RPBE + harmonic transition-state theory on rescaled r2SCAN geometries and vibrations predicts that migration of the H interstitial in tantalum(III) nitride (P-62m) (slowest diffusion direction, in the (001) plane, tunneling neglected) (remark: not checked against measurements) has a log10 diffusivity (m²/s, T = 100 °C) of -45.2, a log10 diffusivity (m²/s, T = 400 °C) of -27.7, a log10 diffusivity (m²/s, T = 800 °C) of -19.6, a diffusion E_a (local Arrhenius slope, 400 °C) of 2.91 eV and a common logarithm of the diffusion frequency factor D₀ in m²/s at 400 °C of -5.9.